Simulation summary

r2SCAN+rVV10 predicts that a neutral Ti vacancy defect in Al₃Co₃WTi (space group No. 115) (32 atoms per supercell, pure elements as reference) (remark: doubtful: it includes the strain energy of another functional's geometry) has a ΔEf of 2.72 eV.
r²SCAN predicts that a neutral interstitial B atom in NiTa (space group No. 123) (in the nickel-rich limit, using a cell of 32 atoms) has a ΔEf of 0.22 eV.
PET-OMat-S (machine-learned potential) gives a neutral Sc vacancy (4-fold site) in Sc4BiS2 (space group P21/m) (28-atom cell, from the pure elements) a ΔEf of 1.43 eV.
HSE predicts that a neutral Ba vacancy in BaMgGe (space group P213) (24-atom cell, from the pure elements) (remark: doubtful: it includes the strain energy of another functional's geometry) has a ΔEf of 3.74 eV.
PET-MAD-S 1.6 (machine-learned potential) gives a neutral interstitial H atom in AgPd₃Ba₂Sb₄ (space group No. 115) (30 atoms per supercell, pure elements as reference) a ΔEf of 0.33 eV.
PET-OMat-S (machine-learned potential) predicts that neutral antisite S on the Pb sublattice (site 2 of 3) in Pb₅Mg₂S₇ (space group No. 12) (42 atoms per supercell, pure elements as reference) has a ΔEf of 2.64 eV.
HSE gives a neutral In vacancy defect (next to 4 P) in GaIn₃P₂Sb₂ (space group No. 160) (32 atoms per supercell, pure elements as reference) (remark: doubtful: it includes the strain energy of another functional's geometry) a ΔEf of 4.49 eV.
TM predicts that a neutral Ca vacancy defect (next to 1 Ca, 3 La and 12 Zn) in Zn₈LaCa₃ (space group No. 143) (36 atoms per supercell, pure elements as reference) (remark: doubtful: it includes the strain energy of another functional's geometry) has a ΔEf of 1.41 eV.
revTPSS gives a neutral interstitial H atom in CaCl2-type platinum dioxide (in the oxygen-rich limit, using a cell of 24 atoms) (remark: doubtful: it includes the strain energy of another functional's geometry) a ΔEf of 0.15 eV.
OFR2 predicts that a neutral Ba vacancy defect in In₂YBa (space group No. 123) (32 atoms per supercell, pure elements as reference) (remark: doubtful: it includes the strain energy of another functional's geometry) has a ΔEf of 1.88 eV.
GGA-PBEsol predicts that a neutral Al vacancy defect in AlV₃ (space group No. 65) (in the aluminum-rich limit, using a cell of 36 atoms) has a ΔEf of 2.02 eV.
PET-OMat-S (machine-learned potential) gives a neutral Pd-on-Nb antisite in Nb2Pd9Bi (space group P4/mmm) (24-atom cell, from the pure elements) a ΔEf of 0.42 eV.
GGA-PBEsol gives a neutral Ir vacancy defect (11-fold site) in IrZr (space group No. 11) (in the iridium-rich limit, using a cell of 32 atoms) a ΔEf of 2.33 eV.
r2SCAN+D3(BJ)-ATM gives a neutral In vacancy defect in a sheet of InGeS₃ (30 atoms per supercell, pure elements as reference) a ΔEf of 1.97 eV.
GGA-PBEsol predicts that a neutral Cr vacancy defect in CrLiRbO₄ (space group No. 159) (42 atoms per supercell, pure elements as reference) has a ΔEf of 14.95 eV.
PET-MAD-S 1.6 (machine-learned potential) gives a neutral Ag-on-Y antisite in YAg5 (space group F-43m) (24-atom cell, Ag-rich) a ΔEf of 0.90 eV.
SevenNet-l3i5 (machine-learned potential) predicts that neutral antisite Ge on the Sn sublattice in Sn₂HfGeO₈ (space group No. 71) (24 atoms per supercell, pure elements as reference) has a ΔEf of 0.56 eV.
r²SCAN gives a neutral Li vacancy defect (site 2 of 3) in NbLi₇O₆ (space group No. 146) (28 atoms per supercell, pure elements as reference) a ΔEf of 4.05 eV.
HSE predicts that the neutral Y self-interstitial in Pd₂Y₃ (space group No. 127) (in the palladium-rich limit, using a cell of 30 atoms) (remark: doubtful: it includes the strain energy of another functional's geometry) has a ΔEf of 3.82 eV.
HSE gives neutral antisite Ni on the As sublattice (4-fold site) in Ni₄Y₂GeAs₃ (space group No. 115) (30 atoms per supercell, pure elements as reference) (remark: doubtful: it includes the strain energy of another functional's geometry) a ΔEf of 0.62 eV.
GGA-PBEsol gives a neutral Rh vacancy defect (site 2 of 2) in beta-Bi₂Rh (in the bismuth-rich limit, using a cell of 24 atoms) a ΔEf of 0.45 eV.
DFT-LDA predicts that neutral antisite Cu on the Al sublattice (site 3 of 4) in Al₇Cu (space group No. 123) (in the aluminum-rich limit, using a cell of 32 atoms) (remark: doubtful: it includes the strain energy of another functional's geometry) has a ΔEf of 0.32 eV.
PBEsol+D3(BJ) gives a neutral interstitial O atom in InAg₅F₈ (space group No. 82) (28 atoms per supercell, pure elements as reference) (remark: doubtful: it includes the strain energy of another functional's geometry) a ΔEf of 1.20 eV.
r²SCAN predicts that a neutral vanadium vacancy defect (site 2 of 2) in Ta₂WV₂C₅ (space group No. 160) (40 atoms per supercell, pure elements as reference) (remark: doubtful: the cells may differ in a second way, such as a distortion that only some of them made, so their differences needn't come from the stated change) has a ΔEf of 4.26 eV.